| formula | space group | system | functional | remark | calculated electronic band gap [eV] | experiment |
|---|---|---|---|---|---|---|
| ZnHfN₂ | I-42d | biaxial ε_∥ = +2.4%, (001) plane | DFT-HSE06 | - | 3.30 | - |
| CaAg₂Sn₂ | Fmmm | - | DFT-r2SCAN | - | 0.00 | - |
| SrZrCu₂Zn₂ | P-3m1 | - | DFT-HSE06 | - | 0.00 | - |
| TiPt2S2Se4 | P3m1 | - | HSE06+D3(BJ) | - | 0.00 | - |
| VFe₃ | Pm-3m | +0.5% [111] uniaxial strain | DFT-r2SCAN | doubtful | 0.00 | - |
| SrO | P6₃/mmc | wurtzite input cell | QSGW | - | 5.60 | SrO (NaCl type, Fm-3m): band gap = 6.0 eV (approximate) |
| Zn₆S₃Se₂Te | P3m1 | biaxial ε_∥ = +0.75%, (0001) plane | DFT-r2SCAN | - | 0.84 | - |
| MgLa₂N₂ | I4/mmm | - | DFT-PBEsol | - | 0.00 | - |